Computed values

1. SrNiAl4 [No. 51]: r2SCAN interband ε2 (3 eV) 17, interband ε2 (5 eV) 6.4